Computed values

Compound & Symmetry & Case & Functional & Remark & Result \\
\hline
BiSbSe3 & C2/m & - & MACE-MPA-0 (machine-learned potential) & doubtful: it includes the strain energy of another functional's geometry & E_f -0.26 eV atom⁻¹ \\
Sb & - & sheet, +2% biaxial strain in its plane & DFT-PBEsol & - & ⟨dNN⟩ 2.825 Å; distance between the outermost atomic planes 2.790 Å; d_min(Sb–first shell) 2.825 Å; first-shell Sb bond distance (max.) 2.938 Å \\